First-principles data

Pd5Ni7 [Cmmm, orthorhombic]
functional: EAM (force field)
cell volume per atom: 12.8 Å³ per atom

beta1-Cu3Al, Pb_Al defect, 1 in 8
functional: DFT-HSE06
remark: doubtful: it includes the strain energy of another functional's geometry
substitution energy: 1.71 eV